Computed values

monoclinic zirconia, Ba substituting for Zr (Ba$_{Zr}$) by r2SCAN => Δr(Ba) from the lattice site, q = +2 0.71 Å